Computed values

With r²SCAN, we obtain for Sn6Co4Zr (space group I-42m) a Fermi-level density of states g(E_F) in the presence of SOC of 0.50 per eV per atom. With r²SCAN, we obtain for ordered Ta0.5Nb0.5As2 (space group Cm) a Fermi-level density of states g(E_F) in the presence of SOC of 0.07 per eV per atom. Calculations on Pt4RhRu (space group P4/mmm) with r²SCAN yield a Fermi-level density of states g(E_F) in the presence of SOC of 1.09 per eV per atom and a spin-orbit-corrected cohesive energy E_coh of 5.34 eV atom⁻¹. Calculations on CeIrPtSi2 (space group P4/nmm) with r²SCAN yield a Fermi-level density of states g(E_F) in the presence of SOC of 0.45 per eV per atom.